Computed values

compound  space group  system  functional  result
L12 Ag₃Au  Pm-3m, no. 221  -  PET-OMAD-S (machine-learned potential)  G_Hill 41.59 GPa; VRH Young's modulus 112.1 GPa; C11 161.5 GPa; C12 103.4 GPa; C44 52.93 GPa; Poisson's ratio (Hill) 0.348
MnNbSi₂ (manganese niobium silicide)  P2₁, no. 4  -  MACE-MPA-0 (machine-learned potential)  G_Hill 71.04 GPa; VRH Young's modulus 183.7 GPa
TiVSi₂ (titanium vanadium silicide)  R-3m, no. 166  -  PET-MAD-S 1.6 (machine-learned potential)  G_Hill 60.22 GPa; VRH Young's modulus 156.0 GPa; C11 203.3 GPa; C12 67.07 GPa; C13 106.4 GPa; C33 175.4 GPa
Br₆GePb  P312, no. 149  -  SevenNet-l3i5+D3(BJ) (machine-learned potential)  G_Hill 3.04 GPa; VRH Young's modulus 8.35 GPa; C11 18.37 GPa; C12 12.44 GPa; C13 4.33 GPa; C33 21.63 GPa
GeSSe  P3m1  -  PET-MAD-S 1.6+D3(BJ) (machine-learned potential)  G_Hill 19.78 GPa; VRH Young's modulus 50.95 GPa; C11 128.7 GPa; C12 56.30 GPa; C13 12.00 GPa; C33 34.82 GPa
Ge₂HfO₈Si  C2/m, no. 12  -  SevenNet-0+D3(BJ) (machine-learned potential)  G_Hill 121.6 GPa; VRH Young's modulus 308.0 GPa; Poisson's ratio (Hill) 0.266; isotropic aggregate VP 7.505 km s⁻¹; aggregate shear-wave velocity VS 4.237 km s⁻¹; elastic Debye temperature θD 655.6 K
Mg₃Bi intermetallic  Pm-3m, no. 221  on the lattice of Mg3Sb  PET-OMAD-S (machine-learned potential)  G_Hill 13.81 GPa; VRH Young's modulus 38.25 GPa; C11 70.79 GPa; C12 47.71 GPa; C44 15.57 GPa; Poisson's ratio (Hill) 0.385
Pb₂NbRuO₆ (lead niobium ruthenium oxide)  P4/mmm, no. 123  -  SevenNet-l3i5 (machine-learned potential)  G_Hill 62.88 GPa; VRH Young's modulus 167.1 GPa; C11 281.1 GPa; C12 96.83 GPa; C13 103.6 GPa; C33 292.1 GPa
Cd6ZnSTe6  Cm  -  PET-OMat-S+D3(BJ) (machine-learned potential)  G_Hill 13.76 GPa; VRH Young's modulus 37.25 GPa
AsILi₄  I4/mmm, no. 139  -  PET-OMAD-S (machine-learned potential)  G_Hill 12.57 GPa; VRH Young's modulus 32.21 GPa; C11 38.56 GPa; C12 16.25 GPa; C13 8.87 GPa; C33 82.33 GPa
zinc-blende Si₀.₅Sn₀.₅  -  -  PET-OMat-S (machine-learned potential)  G_Hill 36.53 GPa; VRH Young's modulus 88.91 GPa; C11 87.60 GPa; C12 34.76 GPa; C44 45.38 GPa; Poisson's ratio (Hill) 0.217
RbZnScN₂ (rubidium zinc scandium nitride)  P-4m2, no. 115  -  DFT (PBE)  G_Hill 18.17 GPa; VRH Young's modulus 48.86 GPa; C11 121.2 GPa; C12 57.75 GPa; C13 13.77 GPa